| formula | space group | system | functional | remark | E_form [eV per atom] | measured |
|---|---|---|---|---|---|---|
| Fe2PBr | P4mm | sheet, 1 layer | MACE-MPA-0 (machine-learned potential) | doubtful: it includes the strain energy of another functional's geometry | -0.05 | - |
| TaWMo2S8 | Cm | freestanding sheet, 1L | r2SCAN+rVV10 | doubtful: it includes the strain energy of another functional's geometry | -1.01 | - |
| niobium diselenide | P63/mmc | - | PBE+D3(BJ) | - | -0.85 | - |
| boron nitride | P-6m2 | - | r2SCAN+rVV10 | - | -1.45 | BN (hexagonal, P63/mmc): formation enthalpy -254.4 kJ/mol (298 K) |
| Ga2AlSb3 | Cm | - | optB88-vdW | doubtful: it includes the strain energy of another functional's geometry | -0.17 | - |
| TaW2 | P-3m1 | - | DFT-PBE | - | -0.08 | - |
| ThReB4 | Cmmm | - | r2SCAN+SOC | doubtful: it includes the strain energy of another functional's geometry | -0.58 | - |
| Mg4Si3GeN8 | P1 | - | SevenNet-l3i5+D3(BJ) (machine-learned potential) | - | -1.18 | - |
| MoSSe | Cm | - | DFT (LDA) | doubtful: it includes the strain energy of another functional's geometry | -0.90 | - |
| Cd5S3SeTe | R3m | - | DFT-PBEsol | - | -0.55 | - |
| TiSiN2O | Cm | - | DFT-PBE | - | -1.71 | - |
| K2TaNbO6 | Fm-3m | - | SevenNet-l3i5 (machine-learned potential) | - | -2.55 | - |
| Ti3Co3GeSi2 | P-6 | - | DFT (r2SCAN) | doubtful: it includes the strain energy of another functional's geometry | -0.69 | - |
| ordered NiSi0.75Ge0.25 | Pm | - | DFT-PBEsol | - | -0.53 | - |
| TiSn4S10 | C2/m | freestanding sheet, 1L | DFT (LDA) | doubtful: it includes the strain energy of another functional's geometry | -0.62 | - |
| LuGaB4 | Cmmm | - | SevenNet-l3i5 (machine-learned potential) | - | -0.34 | - |
| BiSbI3Br3 | - | sheet | DFT-PBE | - | -0.69 | - |
| ordered CuBr0.5Cl0.5 | Cm | - | DFT (r2SCAN) | doubtful: it includes the strain energy of another functional's geometry | -0.48 | - |
| SnSb2Te4 | R-3m | freestanding sheet, 1L | rev-vdW-DF2 | - | -0.13 | - |
| Ti3Cr2N5 | C2/m | - | TPSS | doubtful: it includes the strain energy of another functional's geometry | -1.28 | - |
| IrPtSi2 | P21/m | - | optB86b-vdW | doubtful: it includes the strain energy of another functional's geometry | -0.71 | - |
| fluorite-type nickel disilicide | - | - | DFT-PBEsol | doubtful: it includes the strain energy of another functional's geometry | -0.44 | formation enthalpy -86.5 kJ/mol (298 K) |
| berndtite (tin disulfide) | P-3m1 | freestanding sheet, 1L | optB88-vdW | - | -0.39 | - |
| AgAu2 | Immm | - | PET-OMAD-S (machine-learned potential) | - | -0.04 | - |